Simulation summary

Ba2Pd2In(20-1) surface (C2/c) by r²SCAN -> vacuum work function 2.72 eV
Ca6GaSbO2 (Fm-3m), (110) surface by r²SCAN -> vacuum work function 2.00 eV
LaPtP(110) surface (I41md) by r2SCAN+rVV10 -> vacuum work function 3.39 eV
antiperovskite La3AlN(211) surface (Pm-3m) by r2SCAN+rVV10 -> vacuum work function 2.63 eV